Calculated properties

1. HfZrNiSi3 [Amm2]: HSE06 hybrid DFT electronic DOS in a window of about ±0.2 eV centered on the Fermi energy 0.425 states/eV per atom, VRH shear modulus G 59.36 GPa, Young's modulus (Voigt–Reuss–Hill average) 154.2 GPa, Poisson's ratio (Voigt–Reuss–Hill average) 0.299, polycrystalline P-wave velocity 5.422 km s⁻¹, isotropic aggregate VS 2.903 km s⁻¹
2. ordered Zr0.5Ti1.5Ta [P4/mmm]: MS1 electronic DOS in a window of about ±0.2 eV centered on the Fermi energy 1.550 states/eV per atom
3. MnFeCoSn [Pmmm], on the lattice of MnCoRuSn: HSE06 hybrid DFT electronic DOS in a window of about ±0.2 eV centered on the Fermi energy 0.351 states/eV per atom, electron spin polarization in an energy window around EF -36.06 %, maximum site-projected spin moment 4.049 μB
4. dhcp palladium, [11-20] axis strained uniaxially by -1.6%: rMS-RPBEl electronic DOS in a window of about ±0.2 eV centered on the Fermi energy 2.016 states/eV per atom, ⟨vF⟩ 2.565 10⁵ m/s, E_strained − E_unstrained 1.512 meV/atom, uniaxial tensile stress (negative in compression) -2.389 GPa
5. cadmium(II) selenide [P63/mmc]: DFT (PBEsol) electronic DOS in a window of about ±0.2 eV centered on the Fermi energy 0.056 states/eV per atom, E − EZB 122.1 meV/atom
6. ZrCuZn2 [F-43m], at the lattice parameters of ZrAuZn2: DFT-LDA electronic DOS in a window of about ±0.2 eV centered on the Fermi energy 0.377 states/eV per atom, ⟨vF⟩ 6.226 10⁵ m/s
7. Mg4LaAl3 [P4/mmm]: HSE06 hybrid DFT electronic DOS in a window of about ±0.2 eV centered on the Fermi energy 0.334 states/eV per atom
8. Ag3CuIn2 [Pm], +0.75% shear strain between [001] and [010]: HISS electronic DOS in a window of about ±0.2 eV centered on the Fermi energy 0.218 states/eV per atom, E_strained − E_unstrained 0.130 meV/atom, shear stress component 0.281 GPa
9. NbNiSi [P-62m]: HSE06 hybrid DFT electronic DOS in a window of about ±0.2 eV centered on the Fermi energy 0.442 states/eV per atom
10. Ca2Pd3Ag [R-3m]: HSE06 hybrid DFT electronic DOS in a window of about ±0.2 eV centered on the Fermi energy 0.306 states/eV per atom
11. Hf2NiSi2 [Immm], on the lattice of Hf2PdSi2: DFT (PBEsol) electronic DOS in a window of about ±0.2 eV centered on the Fermi energy 0.712 states/eV per atom
12. ScTa3Ag4 [I4mm]: r²SCAN+SOC electronic DOS in a window of about ±0.2 eV centered on the Fermi energy 0.581 states/eV per atom
13. TiW3CN3 [Amm2]: r2SCAN meta-GGA electronic DOS in a window of about ±0.2 eV centered on the Fermi energy 0.291 states/eV per atom
14. ScTiAu4Al2 [P4/mmm]: HSE06 hybrid DFT electronic DOS in a window of about ±0.2 eV centered on the Fermi energy 0.250 states/eV per atom
15. HfAg [P21/m]: LDA (VWN) electronic DOS in a window of about ±0.2 eV centered on the Fermi energy 1.113 states/eV per atom, ⟨vF⟩ 2.306 10⁵ m/s
16. TaRuRhAl [I-4m2]: r²SCAN+SOC electronic DOS in a window of about ±0.2 eV centered on the Fermi energy 0.305 states/eV per atom, ⟨vF⟩ 5.762 10⁵ m/s